amorphous oxide with a metal composition of In:Ga:Zn = 2:1:2, O atom (of a hydroxyl; neighbours Zn at 2.00 Å (which has 4 O), Zn at 2.05 Å (4 O), Zn at 2.06 Å (4 O); H at 0.980 Å; 0.98 Å from the defect) at interstitial H (charge -1; as a hydroxyl; nearest metals Zn at 2.3 Å, Zn at 2.4 Å, In at 2.4 Å, Zn at 2.5 Å and Ga at 3.3 Å) by LAK on r2SCAN geometries (remark: such values missed their lab check; a learned potential made the glass; it may ionize in a larger cell; metals trap two of the electrons, and in HSE06 such forms are almost never as stable as charge +1) => ¹⁷O QCC (C_Q) -5.58 MHz, quadrupolar asymmetry parameter ηQ 0.24
IrSi (Pnma), Cl migration by the interstitial mechanism by PBEsol on rescaled r2SCAN geometries (remark: not checked against measurements; the small cell strains the interstitial, raising its energy; the small cell strains the saddle, raising its energy) => classical migration barrier in the [010] direction (no zero-point correction) 0.91 eV, migration energy Em along [010] including r2SCAN ZPE 0.89 eV